Computed values

- ordered Sn0.5Ge0.5F4 (No. 12), +1% uniaxial strain along [010]: DFT (LDA) E(ε) − E(0) 1.054 meV atom⁻¹, longitudinal stress in uniaxial tension (+) or compression (−) 2.912 GPa
- kesterite SnZnCu2Se4 (No. 82), +1.2% biaxial strain in the (001) plane: PET-MAD-S 1.6 (machine-learned potential) E(ε) − E(0) 1.304 meV atom⁻¹, average in-plane stress (tensile positive) 0.744 GPa